First-principles data

Ta [Im-3m], Ni migration by the interstitial mechanism by optB86b-vdW on r2SCAN geometries (remark: the same calculation in r2SCAN missed its lab check) → highest transition-state energy, with the substitutional dopant as the zero of energy 2.61 eV
Zr [P6_3/mmc], Ni diffusing interstitially by PBEsol on r2SCAN geometries (remark: the same calculation in r2SCAN missed its lab check) → highest transition-state energy, with the substitutional dopant as the zero of energy 0.44 eV
Ti [P6_3/mmc], Ag diffusing interstitially by PBEsol on r2SCAN geometries (remark: the same calculation in r2SCAN missed its lab check) → highest transition-state energy, with the substitutional dopant as the zero of energy 3.03 eV